Computed values

PBEsol run on ZnSi2O5 in Cmcm finished: atomic volume = 10 Å³ per atom
LDA run on ZrFe6Ge6 in P6/mmm finished: total magnetic moment per atom = 0.6 μB per atom